DFT results

[r2SCAN+rVV10] fluorinated β-Ga2O3(010), θ(F) = 11.6 nm⁻², top Ga atom (originally bonded to 3 F and 2 O) carrying 2 NH2 (the surface has 2 F fewer), 1.37 nm² surface cell (remark: the surface is metastable, as it has a lower form): QTAIM charge of the Ga atom = 1.94 e, total Bader charge on the ligands = -0.91 e, Δz of the Ga atom (positive outward) = 0.07 Å, shortest bond length between the Ga atom and the surface = 1.86 Å, residual coordination number of the Ga atom to the surface = 3